Simulation summary

With DFT-HSE06, we obtain for a defect pair of titanium substituting for hafnium and silicon substituting for hafnium in monoclinic hafnia (P2_1/c, No. 14) (charge +1, spin 1/2, about C1 symmetry, nucleus: Hf with 7 O at 2.05 to 2.23 Å, 3.71 Å from the atom with the most spin) (remark: a lower, rearranged state exists; the isotropic part lacks core polarization) a ¹⁷⁷Hf A-tensor eigenvalue of smallest magnitude of -7.77 MHz, a hafnium-177 hyperfine interaction tensor eigenvalue with the middle absolute value of -8.35 MHz and a hafnium-177 hyperfine interaction tensor eigenvalue farthest from zero of -8.74 MHz.